Computed values

Calculations on Sm2Cr2Fe15 (space group #166) with DFT-r2SCAN (remark: metallic, and in good metals electrons carry most of the heat) yield a K/G of 1.94, a longitudinal elastic wave velocity (vl) of 5.38 km s⁻¹, a transverse sound velocity of 2.97 km s⁻¹, an average elastic wave velocity vm of 3.31 km s⁻¹, a Debye characteristic temperature of 410 K and a minimum lattice contribution to the thermal conductivity of 1.1 W m-1 K-1.
With r²SCAN+rVV10, we obtain for La6BiP2S3 (space group #12) (remark: metallic, and in good metals electrons carry most of the heat) a K/G of 1.76, a longitudinal elastic wave velocity (vl) of 4.71 km s⁻¹, a transverse sound velocity of 2.68 km s⁻¹, an average elastic wave velocity vm of 2.98 km s⁻¹, a Debye characteristic temperature of 292 K and a minimum lattice contribution to the thermal conductivity of 0.61 W m-1 K-1.
Calculations on MgIn2HfO6 (space group R3) with DFT-r2SCAN yield a K/G of 2.25, a longitudinal elastic wave velocity (vl) of 6.05 km s⁻¹, a transverse sound velocity of 3.20 km s⁻¹, an average elastic wave velocity vm of 3.57 km s⁻¹, a Debye characteristic temperature of 464 K and a minimum lattice contribution to the thermal conductivity of 1.3 W m-1 K-1.
Calculations on Zn5Al3 (space group #166) with DFT-r2SCAN (remark: metallic, and in good metals electrons carry most of the heat) yield a K/G of 2.84, a longitudinal elastic wave velocity (vl) of 4.78 km s⁻¹, a transverse sound velocity of 2.34 km s⁻¹, an average elastic wave velocity vm of 2.63 km s⁻¹, a Debye characteristic temperature of 316 K and a minimum lattice contribution to the thermal conductivity of 0.86 W m-1 K-1.